Calculated properties

formula & symmetry & case & functional & remark & energy per atom referenced to the Cm-ordered phase with 50% unlike pairs [meV per atom] \\
\hline
Sn$_2$SSe$_3$ & C2/m & C2/m-ordered, unlike-pair fraction 39% & r2SCAN+D3(BJ)-ATM & - & -1.000 \\
MgAg2SnTe3Se & Ama2 & - & optB88-vdW & doubtful: it includes the strain energy of another functional's geometry & 3.711 \\